DFT results

compound	space group	case	method	remark	net spin moment [μB/atom]	experiment
KNiAu3C6N6	P312, trigonal	-	HSE06	-	0.12	-
FeTaNbO6 (iron tantalum niobium oxide)	Cm, monoclinic	spin spiral, turn angle 120°	HSE06	-	0.00	-
Ru-Pt-Pd-Cu compound RuPtPdCu	F-43m, cubic	at the lattice parameters of FePtPdCu	r2SCAN+rVV10	-	0.70	-
Y2Mo2O7 pyrochlore	-	pressurized to 10 GPa	r2SCAN	-	0.36	-
Cr-Rh-Pt compound Cr2RhPt	Cmmm, orthorhombic	at the lattice parameters of V2RhPt	PBEsol	-	0.26	-
Ba2MnB2O6	R-3m, rhombohedral	-	LDA	not the ground state	0.45	-
Mn-Fe-Pd compound Mn2Fe2Pd3	Imm2, orthorhombic	-	r2SCAN	doubtful: it relaxed to a cell whose proportions differ from the given one's by over 8%	2.07	-
Ca2MgRhO6 (calcium magnesium rhodium oxide)	R-3, rhombohedral	(0001) biaxial strain, ε∥ = -3.6%, ε⊥ = 0	OFR2	not the ground state	0.00	-
AlB2-type MnB2	-	-	HISS	-	0.00	saturation moment per atom = 0.19 μB (per Mn atom, corrected for Mn3B4 impurity)
Mn-Al compound Mn3Al4	I4/mmm, tetragonal	-	PBEsol	-	0.07	-
NbVI6 (niobium vanadium iodide)	P-31m, trigonal	uniaxial strain ∥ [11-20]: +1.5%	r2SCAN+D3(BJ)	-	0.25	-
NpS	Fm-3m	+0.8% biaxial strain in the (001) plane	r2SCAN	-	2.12	-
CdLa2MnO6 (cadmium lanthanum manganese oxide)	R3, rhombohedral	ordered R3 structure with 71% unlike-atom pairs	r2SCAN+rVV10	-	0.30	-
CuV3O8	C2/m	-1% biaxial strain in the (010) plane	PBEsol	doubtful: the result may have an error that comes from the set-up or the analysis	0.00	-
Mo3Co2Ni	P-6m2	on the lattice of Mo3Ru2Ni	PBEsol	-	0.17	-
Mn-Au-Ag compound MnAu2Ag6	P-1, triclinic	uniaxial strain ∥ [100]: +2%	r2SCAN	-	0.49	-